Computed values

Q: What does r2SCAN+rVV10 give for Nb2NiTe2Se4 (space group C2/m)?
A: The wavelength at the reflectance minimum is 520 nm and the reflectivity at the bottom of the spectral dip is 33 %.

Task: estimate the r2SCAN result for Co₃GeSi₂ (space group P6/mmm).
Answer: wavelength at the reflectance minimum 440 nm and reflectivity at the bottom of the spectral dip 33 %

Q: What does r2SCAN+rVV10 give for Y4PTeSe2 (space group P2/m)?
A: The wavelength at the reflectance minimum is 530 nm and the reflectivity at the bottom of the spectral dip is 16 %.

Q: What does r2SCAN give for ZrPt₂Ag (space group P4/mmm)?
A: The wavelength at the reflectance minimum is 400 nm and the reflectivity at the bottom of the spectral dip is 45 %.

Task: estimate the r2SCAN result for YTi₂Rh₃ (space group P4/mmm).
Answer: wavelength at the reflectance minimum 440 nm and reflectivity at the bottom of the spectral dip 46 %

Task: estimate the r2SCAN result for Hf₆NiSn₂ (space group P6̄2m).
Answer: wavelength at the reflectance minimum 430 nm and reflectivity at the bottom of the spectral dip 42 %

Task: estimate the r2SCAN result for Sc₄RhCu₃ (space group Pmmm).
Answer: wavelength at the reflectance minimum 450 nm and reflectivity at the bottom of the spectral dip 31 %

Q: What does r2SCAN+rVV10 give for Ba2LaSe3 (space group P-3m1)?
A: The wavelength at the reflectance minimum is 600 nm and the reflectivity at the bottom of the spectral dip is 5 %.

Q: What does r2SCAN give for YbBe₂Si₂ (space group P4/nmm)?
A: The wavelength at the reflectance minimum is 440 nm and the reflectivity at the bottom of the spectral dip is 45 %.

Q: What does r2SCAN give for Sc₃RuRh₂Si₃ (space group Amm2)?
A: The wavelength at the reflectance minimum is 500 nm and the reflectivity at the bottom of the spectral dip is 43 %.

Task: estimate the r2SCAN result for Ba₄RhO₆ (space group I4/mmm).
Answer: wavelength at the reflectance minimum 600 nm and reflectivity at the bottom of the spectral dip 12 %

Q: What does r2SCAN give for Sr₃Ir₂Ga₄ (space group C2/m)?
A: The wavelength at the reflectance minimum is 700 nm and the reflectivity at the bottom of the spectral dip is 49 %.

Q: What does r2SCAN give for Sc₂Mg₂Ag (space group I4/mmm)?
A: The wavelength at the reflectance minimum is 460 nm and the reflectivity at the bottom of the spectral dip is 41 %.

Task: estimate the r2SCAN result for SrMgSi₂ (space group Pnma).
Answer: wavelength at the reflectance minimum 650 nm and reflectivity at the bottom of the spectral dip 41 %

Q: What does r2SCAN give for YScCuZn (space group F-43m)?
A: The wavelength at the reflectance minimum is 440 nm and the reflectivity at the bottom of the spectral dip is 28 %.

Task: estimate the r2SCAN result for VNiPt2 (space group I4/mmm).
Answer: wavelength at the reflectance minimum 690 nm and reflectivity at the bottom of the spectral dip 61 %